At the PBEsol level, Ag1 Cl5 Na4 [Immm] ((001) in-plane biaxial strain of -4.5%) shows a maximum first-shell bond length around chlorine of 2.800 Å and a strain component in the direction normal to (001) of 4.527 %.

According to PBE, Br3 Cl1 Cs4 [Cmmm] ((001) in-plane biaxial strain of -1%) has a maximum first-shell bond length around chlorine of 3.693 Å and a strain component in the direction normal to (001) of 0.384 %.

According to PBE, Ag1 Br1 Cl3 Li3 [I4mm] (uniaxial strain ε = -2% along [110]) (remark: doubtful) has a maximum first-shell bond length around chlorine of 2.985 Å.

At the rev-vdW-DF2 level, manganese dichloride [C2/m] (uniaxial strain ε = +1% along [100]) shows a maximum first-shell bond length around chlorine of 2.541 Å and an avg. transverse strain ε_T of -0.283 %.

At the PBE+D3(BJ) level, hafnium tetrachloride [P2/c] ((001) in-plane biaxial strain of -0.75%) shows a maximum first-shell bond length around chlorine of 2.645 Å and a strain component in the direction normal to (001) of 0.362 %.

At the PBE level, AuTe2Cl [Cmcm] shows a maximum first-shell bond length around chlorine of 3.661 Å.

According to PBE, Cl1 Cs1 I2 Sn1 [Pmmm] (uniaxial strain ε = -1.5% along [010]) has a maximum first-shell bond length around chlorine of 2.726 Å.

According to PBE+D3(BJ), Au1 Cl4 Sc1 [C2/m] (3 GPa) has a maximum first-shell bond length around chlorine of 2.620 Å and a relative change in volume ΔV/V_0 of -14.26 %.